r2SCAN gives Zn2AcCa(3 2 1) surface in Fm-3m (remark: perhaps lowered by a distortion) a γ_surf of 0.8 J/m^2.
r2SCAN+rVV10 predicts that TaPb15Te24 in P1 has a ρ of 7.80 g cm⁻³, an energy relative to competing phases of 128 meV/atom and a cohesive energy of 3.15 eV atom⁻¹.